Computed values

amorphous HfO2 with an areal OH density of 6.7 groups/nm², reaction O-H* + Hf(NMe2)4 → O-Hf(NMe2)3* + HNMe2 (first ligand exchange), in-plane supercell area 1.19 nm² / ωB97M-V//r2SCAN+rVV10 (remark: not checked against measurements; one patch of a glass that a learned potential made) / binding energy before reaction (negative if bound): -2.24 eV / reaction energy after desorption of the gaseous product, relative to the separated reactants: -2.20 eV / reaction energy from separated reactants to separated products, best site found: -2.52 eV / ΔE_rxn from the separated reactants to the adsorbed products, prior to desorption: -3.37 eV / energy of desorption of the gaseous product: 1.17 eV